the gas-phase reaction RuF3 + NH3 → RuF2(NH2) + HF | transition-state theory on CCSD(T)//PBE0-D3(BJ) (remark: not checked against measurements; the saddle lies below the separated products; a ground state's spin is unsure; the program warned about an electronic state; the reactants first form a complex; the products need a change of spin; the barrier from the reactants' complex may be much higher; at the collision or kT/h limit) | log10(k_obs/s⁻¹) under pseudo-first-order conditions, 100 Pa co-reactant, 200 °C: 7.0
gas-phase reaction AlMeCl2 + NH3 → AlCl2(NH2) + CH4 | transition-state theory on r²SCAN-D4//PBE0-D3(BJ) (remark: not checked against measurements; the barrier from the reactants' complex may be much higher) | log10(k_obs/s⁻¹) under pseudo-first-order conditions, 100 Pa co-reactant, 200 °C: 2.2 | log10(k_obs/s⁻¹) under pseudo-first-order conditions, 100 Pa co-reactant, 300 °C: 2.2 | log10(k_obs/s⁻¹) under pseudo-first-order conditions, 100 Pa co-reactant, 400 °C: 2.2